Simulation summary

crystal, system, method, remark, result
amorphous 2:3:1 indium-gallium-zinc oxide, "O atom (bonded to 2 In and 2 Ga; 3.33 Å from the defect) at an O vacancy with one H 6.0 Å away (charge -1; as H on metal; the missing O was bonded to 1 In and 2 Ga; the metals nearest to the vacant site are In at 2.0 Å, Zn at 2.3 Å, Ga at 2.5 Å, Ga at 3.0 Å and In at 3.1 Å)", LAK on r²SCAN geometries, "such values missed their lab check; a learned potential made the glass; it may ionize in a larger cell; metals trap two of the electrons, and in HSE06 such forms are almost never as stable as charge +1; the sign means little, as η is near 1", ¹⁷O quadrupole coupling constant (C_Q) -3.09 MHz
free-standing (100) slab of tetragonal (P42/nmc) Hf0.5Zr0.5O2 with 8 cation layers, "indexed on a 3.6 × 3.6 × 5.2 Å cell, Hf and Zr in alternate planes, with 2 × (O replaced by 2 F) on each face per 37 Å² cell", LDA on r²SCAN+rVV10 geometries, not checked against measurements; the bare film is only metastable; it may have no barrier to the lower form; only metastable, "E_sub per substitution of 2 F for one O on the pristine slab, using HF and producing H2O (negative when energetically favoured) -2.543 eV"
"corner-site Si(OH)-Si bond of a Si10 cluster model of H-terminated Si(111), oxidized in water by ClO⁻", "3 further explicit waters, etchant at 1 mol/L, one-step oxidation", PBE0-D3(BJ)/SMD//B3LYP-D4, this method missed its lab check, "relative Gibbs energy of the pre-reactive complex (25 °C, separated reactants as zero) 9.9 kJ/mol; Gibbs energy of the transition state relative to the separated reactants (2 Si-O bonds form, Si-Si breaks and O-Cl breaks, 25 °C) 42.7 kJ/mol; product-complex free energy at 25 °C, referenced to the free reactants -436.9 kJ/mol"
"hydroxylated α-cristobalite SiO2(101) (single silanols, 4.9 OH/nm²)", "band of the Si-O stretch of OH bonded to Si (mixed with the motion of the slab's own bonds; bend of OH bonded to Si; the higher in wavenumber of 2 such; 3 modes per cell) at the reacting site before the step O-SiMe3* + [AlMe2(OiPr)]2 → O-Al2Me3(OiPr)2* + SiMe4 (earlier: SiMe3(NMe2) binds at O-H and loses NMe2 as HNMe2), 1.6 nm² cell", r²SCAN+rVV10, such values missed their lab check in r2SCAN+rVV10, harmonic frequency ω of the band's lowest-frequency mode 951 cm⁻¹; highest harmonic frequency in the band 979 cm⁻¹; harmonic infrared absorption frequency for surface-normal polarisation 967 cm⁻¹; harmonic wavenumber ν̃ probed by an in-plane electric field 961 cm⁻¹